r²SCAN+SOC predicts that HfPd4Zn5(101) surface (space group P4/mmm) (d_slab = 9.1 Å) (remark: doubtful: it includes the strain energy of another functional's geometry) has an E_surf of 1.69 J/m2.

r²SCAN gives PtU(11-20) surface (space group R-3m) (d_slab = 5.7 Å) a magnetic moment per atom of 1.56 μB/atom.